1. 4H-SiC (P63mc), P on Si's site next to a vacancy of Si, 4H polytype, charge -2, C1 but nearly Cs symmetry, local vibrational mode: the 2nd highest of 3 found about its light atoms, mostly of atoms other than the defect's P, in a phonon gap: r²SCAN fraction of the mode's kinetic energy on a C atom 1.86 Å from the defect's P atom 0.39, fraction of the mode's kinetic energy on a C atom 1.85 Å from the defect's P atom 0.21, fraction of the mode's kinetic energy on a C atom 1.84 Å from the defect's P atom 0.11, proportion of the vibrational mode's kinetic energy localised on the phosphorus of the defect 0.03
2. silicon (Fd-3m), Mo substituting for Si at an undissociated 60° dislocation, Burgers vector 1/2⟨110⟩, line along ⟨110⟩, glide plane (111), core structure: glide set, with a 5/7 ring and its core atoms paired along the line, one defect per 15.4 Å of line: r²SCAN shortest interatomic distance from Mo in the bulk crystal (charge state 0) 2.45 Å, Löwdin partial charge of Mo in the bulk for the 0 charge state 0.42 e, Hirshfeld μ(Mo), bulk site, charge state 0 1.62 μB, ΔV_rel (bulk, q = 0) 5.9 Å^3
3. Ia-3 In2O3 with 9.5×10²⁰ Bi atoms/cm³ occupying 3.12% of the In positions, periodically repeated neutral dopants, site with 6 O neighbors and point symmetry -3, r2SCAN lattice constants of the pristine host, no SOC: LAK on r²SCAN geometries (remark: not checked against measurements; another form is close in energy, and other methods may prefer it; the conduction band edge is ill-defined) E(lowest split CBM level, doped) − E_CBM(undoped) -1.141 eV, spectral weight of the lowest sublevel of the split CBM 34 %, doping-induced shift of the second-lowest level of the split conduction band edge 0.436 eV, fraction of conduction-band-edge spectral weight in the second lowest of the split levels 64 %
4. 1,3-cyclohexadiene on Mo(110) at a precoverage of 2.9×10¹⁴ (CH3)3CN cm⁻², 1.75 nm² cell, chd: 1,3-cyclohexadiene: RPBE//rev-vdW-DF2 (remark: the same calculation in rev-vdW-DF2 missed its lab check on clean surfaces) adsorption energy (negative values indicate binding) 1.33 eV
5. baddeleyite (zirconia), Zr-site W (WZr), charge 0, spin 1, about C1 symmetry, nucleus: Zr with 7 O at 2.05 to 2.28 Å, 3.44 Å from the atom with the most spin: PBEsol on HSE06 geometries (remark: hardly checked against measurements for such a metal; the isotropic part lacks core polarization) anisotropic component (A∥ − A_iso)/2 of the ⁹¹Zr hyperfine tensor -0.42 MHz
6. tetragonal rutile tin dioxide, F–Ga defect pair (FO–GaSn), most stable configuration of each charge state: DD-r²SCAN (remark: the supercell may bias an open shell's anisotropy; not checked against measurements) lowest principal value of the force dipole tensor at defect charge q = +1, Fermi level at the top of the valence band (positive when it dilates the crystal) -14.8 eV, second-largest principal value of the elastic dipole tensor P_ij at q = +1 with the Fermi level at the valence band edge (positive sign for expansion) -4.3 eV, P_max(q = +1, E_F = E_VBM), largest eigenvalue of the elastic dipole tensor (positive = expansion) 7.7 eV
7. gas-phase oxidative addition Ru(chd)(CO)2 + PH3 → RuH(PH2)(chd)(CO)2, chd: 1,3-cyclohexadiene: PBE0-D3(BJ)//ωB97X-D3(BJ) (remark: the same calculation in ωB97M-V missed its lab check on activation energies) TS enthalpy at 298 K relative to separated reactants (singlet pathway, step 2 of 2) -58.4 kJ/mol
8. aqueous oxidation of the Si-Si bond of SiH3-SiH3 (a cluster model of silicon) by H2O2 with H3O⁺, extra explicit H2O: 3, etchant: 1 M and preassociated, oxidation: single-step: r²SCAN-D4/SMD//B3LYP-D4 (remark: this method missed its lab check) G_TS − G_reactants (separated reactants) for making 2 Si-O bonds, breaking Si-Si and O-O and transferring 2 H, at 25 °C 98.3 kJ/mol
9. α-cristobalite SiO2(101) with 4.9 single silanols per nm², reaction O-AlMe2* + H2 → O-AlHMe* + CH4 (co-reactant's ligand exchange; following O-H* + AlMe3 → O-AlMe2* + CH4; the grafted Al is bonded to one O and one OH of the surface), 1.63 nm² cell: transition-state theory on HSE06-D3(BJ)//r²SCAN+rVV10 (remark: r2SCAN+rVV10 missed its lab check on barriers) log10 reaction rate (s⁻¹ per free site, from the gas, 1 Torr, 100 °C) -17.8, log10 reaction rate (s⁻¹ per free site, from the gas, 1 Torr, 200 °C) -13.0, log10 reaction rate (s⁻¹ per free site, from the gas, 1 Torr, 300 °C) -9.9, log10 reaction rate (s⁻¹ per free site, from the gas, 1 Torr, 400 °C) -7.7
10. O interstitial near the interfaces of a ZrO2/SiO2/Si(001) gate stack, 2.3 Å into the amorphous SiO2 from interface 3, the second interface of SiO2 with ZrO2, bonded to 1 O + 1 Si at charge 0, Fermi level at the VBM of Si, against O2 molecules: HISS (remark: one site in one model; not checked against measurements) formation energy, charge state 0 0.49 eV
11. amorphous 10:1:1 indium-gallium-zinc oxide, O atom (bonded to 3 In; 2.84 Å from the defect) at an O vacancy (charge +2; the missing O was bonded to 4 In; nearest metals In at 2.1 Å, In at 2.2 Å, In at 2.5 Å, In at 2.6 Å and Zn at 3.4 Å): LAK on r²SCAN geometries (remark: such values missed their lab check; a learned potential made the glass) electric quadrupole coupling constant C_Q of the O-17 nucleus 4.76 MHz
12. reaction [Ir(H2O)6]³⁺ + C2O4²⁻ ⇌ [Ir(C2O4)(H2O)4]⁺ + 2 H2O in aqueous solution, ligand, in any protonation state: oxalate: PBE0-D3(BJ)/SMD//B3LYP-D4 with 12 explicit outer waters (remark: the same calculation in ωB97M-V/SMD missed its lab check; the method's mean absolute error on like measurements is 3.3 log units) log10 of the stability constant at 25 °C 12.9
13. reaction Ni(CH2CHCH2)(Cp)* + H* → Ni(CH2CHCH2)* + CpH* on Ni/Si-terminated NiSi(010) (axes b < a < c): r²SCAN+rVV10//rev-vdW-DF2 (remark: the same calculation in rev-vdW-DF2 missed its lab check; the saddle is only one stage's, and another may be higher; DFT didn't follow the whole path) transition-state energy relative to the separately adsorbed reactants 1.30 eV
14. fluorinated (-111) surface of monoclinic ZrO2 with 18.0 F atoms per nm², reaction Zr(NMe2)2* + F* + HNMe2(g) → Zr(NMe2)3* + HF(g) at a top Zr atom (originally bonded to 6 F; already out on the surface, 6.4 Å from its lattice site), reconstructed surface, 1.33 nm² cell: HSE06-D3(BJ)//r²SCAN+rVV10 (remark: not checked against measurements; includes a rearrangement of the surface; the last uptake includes an O atom's return to its site; the surface has many rebuilt forms, and lower ones may exist; the surface is metastable, as it has a lower form) reaction energy of ligand uptake 1.30 eV
15. Bi at the Σ13 (431)[-111] symmetric tilt grain boundary in fcc Cu, one solute atom per 0.98 nm²: r²SCAN (remark: not checked against measurements) surface binding energy of the solute relative to a substitutional site in bulk Cu, negative for binding, for the site inherited from the cleaved boundary -2.63 eV
16. amorphous form of Ga2O3, Ga atom (neighbours O at 1.85, 1.88 and 1.88 Å; H at 1.66 Å; nearest metal Ga at 2.97 Å; 1.66 Å from the defect) at an O vacancy holding two H (charge 0; as two H on metals; the missing O was bonded to 3 Ga; nearest metals Ga at 1.8 Å, Ga at 1.9 Å, Ga at 2.0 Å, Ga at 2.8 Å and Ga at 3.2 Å): r²SCAN ΔSCF (remark: not checked against measurements; a learned potential made the glass) Ga 2p core-level shift (CLS) from the mean Ga binding energy in the pristine film 0.08 eV
17. OH-covered a-HfO2 (6.7 per nm²), one impact of a neutral 25 eV Ar atom, normal incidence, impact line 1.81 Å from a H atom 0.8 Å below the top and 1.95 Å from an O atom 1.2 Å below the top, slab at 0 K, at peak force on the projectile: r²SCAN molecular dynamics (remark: one trajectory, not a mean; a learned potential made the glass) F_projectile 27.0 eV/Å, d(projectile–nearest Hf) 1.87 Å, vertical distance of the projectile below the host's top atom (negative above it) 3.12 Å
18. β-Si3N4(0001) with 6.0 NH2 and 6.0 NH per nm², band of the symmetric N-H stretch of weakly hydrogen-bonded NH2 bonded to Si (7 modes per cell) at the reacting site before the step N-H* + HfI4 → N-HfI3* + HI, 1.5 nm² cell: PBEsol (remark: not checked against measurements; rough, from few k-points) infrared intensity per cell, sum of the two in-plane polarizations 1700 km/mol
19. surface step Co(CO)* → Co* + CO* on the Si-terminated (111) facet of CoSi2 at 16.1 Si/nm² precoverage, slab cell with a surface area of 1.12 nm²: optB88-vdW//rev-vdW-DF2 (remark: the same calculation in rev-vdW-DF2 missed its lab check on clean surfaces' barriers; the saddle has no imaginary mode on a rigid slab; the top lies below the separated reactants or products) change in transition-state energy from the clean surface, with both energies relative to the gas 0.93 eV
20. C dangling bond back-bonded to three Si atoms near the interface of SiO2 on the polar (0001) and (000-1) faces of 4H-SiC, 0.8 Å into the 4H-SiC from interface 2, the C face, (000-1), of 4H-SiC against SiO2, total charge +1, reaction: among the atoms of C-H + H on an anion, a step that breaks O-H and forms C-H: r²SCAN (remark: one path at one site in one model; a more direct path may be much lower; the reactants have a lower arrangement; the same calculation in HSE06 missed its lab check) E_a (forward) 1.41 eV
21. aluminum antimonide (F-43m), Sb primary knock-on atom (PKA), single 14.3 eV recoil along [0.32 -0.48 1] in a 144-atom cell at 0 K, 4-fold Al coordination, launched 26° from the vector to a bonded neighbour, initial line of flight passing 1.2 Å from the Al atom 2.4 Å ahead: r²SCAN molecular dynamics PKA displacement at t = 76.36 fs 2.41 Å, PKA displacement at t = 117.1 fs 3.08 Å, PKA displacement at t = 170.67 fs 3.54 Å, PKA displacement at t = 258.32 fs 3.42 Å, PKA displacement at t = 384.94 fs 2.48 Å, PKA displacement at t = 576.07 fs 0.14 Å
22. the reaction CHCCHCHC* → CCHCHCC* + H* on Al/Cu-terminated η2-CuAl(001) (axes b < c < a): RPBE//rev-vdW-DF2 (remark: not checked against measurements) Δ_rE for separately adsorbed species 0.35 eV
23. amorphous In-Zn-O with In:Zn = 5:1, O atom (bonded to 4 In; 2.46 Å from the defect) at an O vacancy (charge +2; the missing O was bonded to 3 In; nearest metals In at 2.3 Å, In at 2.5 Å, In at 2.8 Å, In at 3.2 Å and In at 3.2 Å): HSE06 on r²SCAN geometries (remark: such values missed their lab check; a learned potential made the glass) electric quadrupole coupling constant C_Q of the O-17 nucleus -2.96 MHz
24. vacant Ga site near the interface of pseudomorphic Al0.5Ga0.5N on GaN(0001), 6.2 Å inside GaN from its Ga-polar (0001) interface with Al0.5Ga0.5N (interface 1), bonded to 4 N: HSE06 (remark: one site in one model; the defect moves or rebonds away from this site; a broken-symmetry spin state; this method missed its lab check) effective correlation energy U_eff at charge state +2 0.05 eV, effective correlation energy U_eff at charge state +1 -0.27 eV
25. zinc-blende aluminum arsenide (F-43m), O–H defect pair (O(As)–H(i)), charge 0, atom: O with 3 Al at 1.87 to 1.96 Å, part of the defect: r²SCAN ΔSCF (remark: such values missed their lab check; one k-point can split like atoms by about 0.3 eV) O 1s core-level binding energy shift relative to substitutional O on the As site in charge state +1 -0.62 eV, initial-state term of ΔE_B(O 1s) (reference: O on the As site, defect charge +1) -0.74 eV, final-state relaxation contribution to the O 1s BE shift (reference: O on the As sublattice at charge +1) 0.12 eV
26. amorphous Ga-Zn oxide (Ga:Zn = 2:1), Ga atom (with a share of the trapped electrons; neighbours O at 1.89, 1.91 and 1.92 Å; nearest metal Ga at 2.55 Å; 1.58 Å from the defect) at an O vacancy holding one H (charge -1; as H on metal; the missing O was bonded to 3 Ga; nearest metals Ga at 1.6 Å, Ga at 1.7 Å, Ga at 2.2 Å, Zn at 3.3 Å and Ga at 3.5 Å): HSE06 ΔSCF on r²SCAN geometries (remark: not checked against measurements; a learned potential made the glass; metals trap two of the electrons; without the cell's charged background, about 0.2 eV higher per unit of positive charge) Ga 2p core-level shift (CLS) from the mean Ga binding energy in the pristine film -0.47 eV
27. addition reaction MoOCl4 + H2S → Mo(OH)(SH)Cl4 in the gas phase: ωB97X-D3(BJ) Mo Hirshfeld charge (product) 0.72 e
28. antiferrodistortive strontium titanate, Ti-site W (WTi), net spin moment: 0 μB for charge +2, 1 μB for charge +1: HSE06 (remark: depends on the cell's size; may include a distortion of the host itself) double donor level (+1/+2) above E_v 3.30 eV, double donor level (+1/+2) below E_c 0.06 eV
29. single Nb atom adsorbed on Au(111): transition-state theory on PBEsol with r²SCAN+rVV10's prefactor (remark: the same calculation in r2SCAN+rVV10 missed its lab check on barriers; the adatom is metastable, as it's lower once it enters or rearranges the surface; the prefactor is assumed, and may be tenfold off) surface exchange rate per path for the adatom at 25 °C 7.5e+06 s⁻¹, surface exchange rate per path for the adatom at 100 °C 1e+08 s⁻¹, surface exchange rate per path for the adatom at 250 °C 2e+09 s⁻¹, surface exchange rate per path for the adatom at 400 °C 1.1e+10 s⁻¹
30. niobium disilicide (P6222), free-standing [0001] NW (diameter 0.48 nm), longitudinal transport at 300 K, one 8-atom Nb3Si5 unit per period: r²SCAN (remark: not checked against measurements; partly reconstructed from the ideal cut; another spin state competes) ballistic conductance at -0.2 eV relative to the Fermi level 0.959 G₀, ballistic conductance at -0.1 eV relative to the Fermi level 0.999 G₀, ballistic conductance at +0.1 eV relative to the Fermi level 1.31 G₀, ballistic conductance at +0.2 eV relative to the Fermi level 2.76 G₀
31. Si-F hydrolysis of Si(SiH3)3-F by H2O (halogen-etched Si cluster model, aqueous), 1 further explicit water, in pure water, an alternative to the lowest path found, associative path: ωB97M-V/SMD//B3LYP-D4 (remark: this method missed its lab check) Gibbs free energy barrier at 25 °C (largest rise from the reactants or any preceding minimum) 111.4 kJ/mol
32. orthorhombic (Pca2_1) ZrO2(001) ferroelectric capacitor with Ti-terminated TiN(111) electrodes at zero bias, monodomain film of 10 cation layers, rocksalt TiN electrodes strained to the film lattice, sharp interfaces, P relative to cubic fluorite: LDA on r²SCAN+rVV10 geometries (remark: the same calculation in HSE06 missed its lab check; a band edge is near the Fermi level in r2SCAN+rVV10, so carriers may spill into the film; electrons in the film probably pin an interface's barrier) n-type Schottky barrier with polarisation pointing away from the interface 0.75 eV, electron injection barrier at the electrode to which the polarization points 0.21 eV, E_F − E_V at the interface that the polarisation points away from 3.08 eV, hole injection barrier at the electrode to which the polarization points 3.61 eV